{"formula": "ScBe2H", "sg": "P-6m2", "xc": "r2SCAN", "net magnetic moment [μB per atom]": 0.00}
{"formula": "monoclinic LaCsGeTe4", "sg": "P21, #4", "xc": "r2SCAN, at 0 K, by one route", "spontaneous polarisation [μC/cm²]": 8.3}
{"formula": "tetragonal Rh2Nb3Li21Te4", "sg": "P4/nmm, #129", "case": "wavelength: 633, thickness: 10", "xc": "r2SCAN, for the best-conducting or the mean polarisation", "remark": "above a zero of ε1 at 2.41 eV that is too damped to count", "energy of the lowest plasmon for the best-conducting or the mean polarisation [eV]": 11.36}
{"formula": "monoclinic CuLiO2", "sg": "P21/c, #14", "xc": "r2SCAN+rVV10", "net magnetic moment [μB per atom]": 0.00}
{"formula": "Na3Ti2O2(PO4)2F", "sg": "Fmm2", "xc": "Boltzmann equation in r2SCAN", "mean lattice thermal conductivity in r2SCAN at 300 K [W/(m K)]": 2.1}
{"formula": "CaPbTi2O6", "sg": "Pc", "xc": "r2SCAN+rVV10", "density [g/cm³]": 6.25, "cohesive energy [eV/atom]": 6.25}
{"formula": "orthorhombic Ba3GeTe", "sg": "Pnma, #62", "case": "temperature: 300", "xc": "Boltzmann equation in PET-MAD, on a structure that the potential relaxed and DFT didn't", "mean lattice thermal conductivity at 300 K by the Boltzmann equation in a learned potential [W/(m K)]": 0.68, "lattice thermal conductivity in its best direction at 300 K by the Boltzmann equation in a learned potential [W/(m K)]": 0.91, "lattice thermal conductivity in its worst direction at 300 K by the Boltzmann equation in a learned potential [W/(m K)]": 0.52, "ratio of the best direction's lattice thermal conductivity to the worst's at 300 K by the Boltzmann equation in a learned potential": 1.76, "mean lattice thermal conductivity with one isotope of each element at 300 K by the Boltzmann equation in a learned potential [W/(m K)]": 0.69, "mean width of the phonons, as a share of their frequency, at 300 K by the Boltzmann equation in a learned potential [%]": 3.1}
{"formula": "monoclinic SrGeP2S6", "sg": "P21, #4", "xc": "r2SCAN+rVV10", "static dielectric constant": 13.6}